DFT results

Compound  Space group  System  Method  Remark  Formation energy [eV per atom]
FeCo2Mn  P4mm  -  PBE  doubtful  0.06
VFe7B4  Cmm2  -  PET-OMat-S (machine-learned potential)  -  -0.34
SnHfS4  P-3m1  -  rev-vdW-DF2  -  -1.10
Cr2O3S3  Cmm2  -  LDA  doubtful: it includes the strain energy of another functional's geometry  -0.93
HoCo9Si2  I4_1/amd  -  PBE  -  -0.32
MnNi2Sb  P6_3/mmc  -  PBEsol  -  -0.08
ordered Ba0.5Ca0.5PbO3  P4/mmm  -  MACE-MPA-0 (machine-learned potential)  -  -1.72
Ta3RuS7Se  P3m1  -  PBE+D3(BJ)  -  -0.92
Ga2AlAs3  Cc  -  r2SCAN  doubtful: it includes the strain energy of another functional's geometry  -0.51
CoCuSi2As2  R3m  -  SevenNet-l3i5 (machine-learned potential)  -  -0.16
HgSnCO  R3m  -  r2SCAN  -  0.05
Ta2S5  Pbam  -  PBEsol  -  -0.75
ordered Sn0.5Si0.5S2  P2/m  -  PBE+D3(BJ)  -  -0.56
MgSn2O4  C2/m  -  SevenNet-0 (machine-learned potential)  -  -1.75
Sr2HfFeO6  Fm-3m  -  LDA  -  -3.07
MnFe2CoNi8  C2/m  -  SevenNet-0 (machine-learned potential)  -  -0.04
Au4InBi  P-6m2  -  WC  doubtful: it includes the strain energy of another functional's geometry  0.04
K4CdAsP  R3m  -  r2SCAN+D3(BJ)  -  -0.51
PbSi9  I-4m2  -  MACE-MPA-0 (machine-learned potential)  -  0.13
HfMoB4  Pmmm  -  PBE  doubtful: it includes the strain energy of another functional's geometry  -0.68
Ni2PdIn3  Cmmm  -  rSCAN  doubtful: it includes the strain energy of another functional's geometry  -0.31
La2TiFeO6  P4/mmm  -  LDA  -  -3.27
Mg6SSe4Te  P3m1  -  MACE-MPA-0 (machine-learned potential)  -  -1.21
Sr3HfTiO7  I4mm  -  SevenNet-l3i5+D3(BJ) (machine-learned potential)  -  -3.26
ordered GaTe0.5Se0.5  P-6m2  -  rVV10  -  -0.42
SbCrO3  P4mm  -  rev-vdW-DF2  -  -1.61
ZrTi2VO8  Cm  -  PBE  doubtful: it includes the strain energy of another functional's geometry  -2.92
TiSi3O8  P-3m1  P3m1-ordered, unlike-pair fraction 20%  PBEsol  -  -2.85
ordered ZrRuAs0.5P0.5  P-6  -  LDA  -  -1.05
WNbIrPt  Pmm2  -  PBE  -  -0.41
AlB5N6  P-6m2  -  PET-OMat-S+D3(BJ) (machine-learned potential)  -  -0.80
CaZn3O4  Pmm2  -  MACE-MPA-0+D3(BJ) (machine-learned potential)  -  -1.91